{"compound": "gas-phase dissociation NEt3 → NEt2 + C2H5", "system": "parent molecule: triethylamine", "method": "PBE0-D3(BJ)//ωB97X-D3(BJ)", "remark": "not checked against measurements", "bond dissociation energy at 0 K [eV]": 2.96}
{"compound": "gas-phase GaF₂(OH) fragmenting into GaF(OH) and atomic fluorine", "method": "PBE0-D3(BJ)//ωB97X-D3(BJ)", "remark": "not checked against measurements", "bond dissociation energy at 0 K [eV]": 5.05}
{"compound": "gas-phase GeF₃Br fragmenting into GeF₃ and atomic bromine", "method": "PBE0-D3(BJ)//ωB97X-D3(BJ)", "remark": "not checked against measurements", "bond dissociation energy at 0 K [eV]": 3.36}
{"compound": "the gas-phase dissociation GeClBr2 → GeBr2 + Cl", "method": "r2SCAN-D4//ωB97X-D3(BJ)", "remark": "not checked against measurements", "bond dissociation energy at 0 K [eV]": 2.21}
{"compound": "the gas-phase dissociation GeH3(vinyl) → GeH3 + C2H3", "method": "B2GP-PLYP-D3(BJ)//ωB97X-D3(BJ)", "remark": "not checked against measurements", "bond dissociation energy at 0 K [eV]": 3.67}
{"compound": "reaction BH(AsH₃)(g) → BH(g) + AsH₃(g)", "method": "ωB97M-V//ωB97X-D3(BJ)", "remark": "not checked against measurements; a ground state's spin is unsure; a species has a lower, rearranged form; the neutral has a lower form", "bond dissociation energy at 0 K [eV]": 0.16}
{"compound": "gas-phase dissociation Nb(NtBu)(OH)3 → Nb(OH)3 + NtBu", "method": "PBE0-D3(BJ)//ωB97X-D3(BJ)", "remark": "not checked against measurements; a ground state's spin is unsure", "bond dissociation energy at 0 K [eV]": 5.73}
{"compound": "gas-phase dissociation SnMe3(dmae) → SnMe2(dmae) + CH3", "system": "dmae: 2-dimethylaminoethoxo", "method": "r2SCAN-D4//ωB97X-D3(BJ)", "remark": "not checked against measurements", "bond dissociation energy at 0 K [eV]": 2.45}
{"compound": "the gas-phase dissociation MoCl4(OEt) → MoCl3(OEt) + Cl", "method": "r2SCAN-D4//ωB97X-D3(BJ)", "remark": "not checked against measurements", "bond dissociation energy at 0 K [eV]": 2.62}
{"compound": "gas-phase Ga(O)H fragmenting into GaO and atomic hydrogen", "method": "PBE0-D3(BJ)//ωB97X-D3(BJ)", "remark": "not checked against measurements", "bond dissociation energy at 0 K [eV]": 2.85}
{"compound": "dissociation of gaseous ScI into Sc and I atoms", "method": "PBE0-D3(BJ)//ωB97X-D3(BJ)", "remark": "not checked against measurements; includes a large, rough spin-orbit shift; a ground state's spin is unsure", "bond dissociation energy at 0 K [eV]": 3.31}
{"compound": "gas-phase dissociation InH3(NMe3) → InH3 + NMe3", "method": "B2GP-PLYP-D3(BJ)//ωB97X-D3(BJ)", "remark": "not checked against measurements", "bond dissociation energy at 0 K [eV]": 0.99}
{"compound": "gas-phase CH₂Cl fragmenting into CH₂ and atomic chlorine", "method": "CCSD(T)//ωB97X-D3(BJ)", "remark": "not checked against measurements", "bond dissociation energy at 0 K [eV]": 3.99}
{"compound": "gas-phase dissociation PH2(NEtMe) → PH(NEtMe) + H", "method": "B2GP-PLYP-D3(BJ)//ωB97X-D3(BJ)", "remark": "not checked against measurements", "bond dissociation energy at 0 K [eV]": 3.03}
{"compound": "the gas-phase dissociation ZrMeCl2 → ZrMeCl + Cl", "method": "r2SCAN-D4//ωB97X-D3(BJ)", "remark": "not checked against measurements; a ground state's spin is unsure", "bond dissociation energy at 0 K [eV]": 5.37}
{"compound": "the gas-phase dissociation Ti(OEt) → Ti + OEt", "method": "ωB97M-V//ωB97X-D3(BJ)", "remark": "not checked against measurements; a ground state's spin is unsure; a structure keeps a stray imaginary mode", "bond dissociation energy at 0 K [eV]": 3.77}
{"compound": "gas-phase H₂S₂ fragmenting into HSS and atomic hydrogen", "system": "parent molecule: disulfane", "method": "r2SCAN-D4//ωB97X-D3(BJ)", "remark": "not checked against measurements", "bond dissociation energy at 0 K [eV]": 2.93}
{"compound": "gas-phase dissociation HfMe(NMe2) → Hf(NMe2) + CH3", "method": "B2GP-PLYP-D3(BJ)//ωB97X-D3(BJ)", "remark": "not checked against measurements; the spin-orbit correction may lower a closed shell slightly too much", "bond dissociation energy at 0 K [eV]": 3.02}
{"compound": "gas-phase dissociation GaH(OMe)2 → Ga(OMe)2 + H", "method": "CCSD(T)//ωB97X-D3(BJ)", "remark": "not checked against measurements", "bond dissociation energy at 0 K [eV]": 3.46}
{"compound": "gas-phase dissociation NHiPr → (CH3)2CNH + H", "system": "parent molecule: isopropylaminyl radical", "method": "B2GP-PLYP-D3(BJ)//ωB97X-D3(BJ)", "remark": "not checked against measurements", "bond dissociation energy at 0 K [eV]": 0.93}
{"compound": "gas-phase dissociation AlHMe → AlMe + H", "method": "PBE0-D3(BJ)//ωB97X-D3(BJ)", "remark": "not checked against measurements", "bond dissociation energy at 0 K [eV]": 2.01}
{"compound": "gas-phase SiH₂(OSiH₃) fragmenting into SiH(OSiH₃) and atomic hydrogen", "method": "PBE0-D3(BJ)//ωB97X-D3(BJ)", "remark": "not checked against measurements", "bond dissociation energy at 0 K [eV]": 2.51}
{"compound": "gas-phase dissociation Rh(acac)2 → Rh(acac) + acac", "system": "acac: acetylacetonato", "method": "PBE0-D3(BJ)//ωB97X-D3(BJ)", "remark": "not checked against measurements; a ground state's spin is unsure", "bond dissociation energy at 0 K [eV]": 4.03}
{"compound": "gas-phase InH₃(PH₃) fragmenting into InH₂(PH₃) and atomic hydrogen", "method": "PBE0-D3(BJ)//ωB97X-D3(BJ)", "remark": "not checked against measurements", "bond dissociation energy at 0 K [eV]": 2.96}
{"compound": "gas-phase OsO₂ fragmenting into OsO and atomic oxygen", "method": "r2SCAN-D4//ωB97X-D3(BJ)", "remark": "not checked against measurements; a ground state's spin is unsure; lacks the spin-orbit correction", "bond dissociation energy at 0 K [eV]": 6.85}
{"compound": "gas-phase dissociation SbH2(OiPr) → SbH(OiPr) + H", "method": "PBE0-D3(BJ)//ωB97X-D3(BJ)", "remark": "not checked against measurements", "bond dissociation energy at 0 K [eV]": 2.62}
{"compound": "gas-phase CHF₂Cl fragmenting into CF₂Cl and atomic hydrogen", "method": "PBE0-D3(BJ)//ωB97X-D3(BJ)", "remark": "not checked against measurements", "bond dissociation energy at 0 K [eV]": 4.11}
{"compound": "the gas-phase dissociation RuF3(OH) → RuF3 + OH", "method": "PBE0-D3(BJ)//ωB97X-D3(BJ)", "remark": "not checked against measurements; a ground state's spin is unsure", "bond dissociation energy at 0 K [eV]": 2.73}
{"compound": "gas-phase dissociation iPr-amd → CH3CNCH(CH3)2 + NiPr", "system": "parent molecule: the neutral radical of the N,N'-diisopropylacetamidinato ligand", "method": "PBE0-D3(BJ)//ωB97X-D3(BJ)", "remark": "not checked against measurements", "bond dissociation energy at 0 K [eV]": 3.47}
{"compound": "the gas-phase dissociation InMe2(OtBu) → InMe2 + OtBu", "method": "B2GP-PLYP-D3(BJ)//ωB97X-D3(BJ)", "remark": "not checked against measurements", "bond dissociation energy at 0 K [eV]": 3.55}
{"compound": "gas-phase CHF₂CF₂CH₂F fragmenting into CHF₂CFCH₂F and atomic fluorine", "system": "parent molecule: 1,1,2,2,3-pentafluoropropane", "method": "B2GP-PLYP-D3(BJ)//ωB97X-D3(BJ)", "remark": "not checked against measurements", "bond dissociation energy at 0 K [eV]": 4.93}
{"compound": "gas-phase TiHCl₂ fragmenting into TiCl₂ and atomic hydrogen", "method": "CCSD(T)//ωB97X-D3(BJ)", "remark": "not checked against measurements", "bond dissociation energy at 0 K [eV]": 2.51}